With SevenNet-l3i5+D3(BJ) (machine-learned potential), we obtain for In2Al2As2PSb (Cm) an energy of mixing from In2Al2P3Sb and In2Al2As3Sb in the Cm structure of -1.490 meV/atom.